First-principles data

| formula | symmetry | case | functional | remark | formation energy per atom [eV atom⁻¹] |
|---|---|---|---|---|---|
| TiNbMnRu | P4mm | - | r2SCAN meta-GGA | - | -0.38 |
| Ti5Si | Cmmm | - | vdW-DF-cx | doubtful: it includes the strain energy of another functional's geometry | -0.30 |
| Hf3Si | I-4 | - | r2SCAN meta-GGA | - | -0.54 |
| ordered BaRuAs0.5P0.5 | Imma | - | rVV10 | doubtful: it includes the strain energy of another functional's geometry | -0.67 |
| ordered Ga0.4Al0.6N | Imm2 | - | r2SCAN meta-GGA | - | -1.27 |
| Sb2OS2 | Cmc21 | - | DFT (PBEsol) | - | -0.59 |
| Al5Cu2NiCoRu | Amm2 | - | HSE06 hybrid DFT | - | -0.56 |
| Cs2SnCl4Br2 | I4/mmm | - | r2SCAN meta-GGA | - | -1.72 |
| Sn2HfSiO6 | R3 | - | r2SCAN meta-GGA | doubtful: it includes the strain energy of another functional's geometry | -2.52 |
| VCl3 | C2/m | 2D sheet, 1 layer | rVV10 | - | -1.40 |
| AlGa2Ni | Cmcm | - | r2SCAN meta-GGA | doubtful: it includes the strain energy of another functional's geometry | -0.27 |
| PbSrBa2O5 | P-42m | - | r2SCAN meta-GGA | - | -2.26 |
| Ni5Pt3 | R3m | - | MACE-MPA-0 (machine-learned potential) | - | 0.02 |
| MgPbSSe | P-6m2 | - | DFT (PBEsol) | - | -0.88 |
| AlCoRh2 | P3m1 | - | DFT (PBEsol) | - | -0.20 |
| CoIr | P-6m2 | - | SevenNet-0 (machine-learned potential) | - | 0.07 |